Calculated properties

Li$_{2}$BiNbO$_{6}$ in Amm2 (uniaxial strain ∥ [010]: +3%, transverse dimensions constant) was studied in B3LYP, where its calculated minimum direct energy gap equals 2.208 eV.
Within r2SCAN, Al$_{2}$S$_{3}$ in R$\bar{3}$ (lattice parameters set to Cr$_{2}$S$_{3}$ values) is found to have a calculated minimum direct energy gap of 2.887 eV. Experiment gives unstrained Al2S3 (P61) a band gap of 4.1 eV.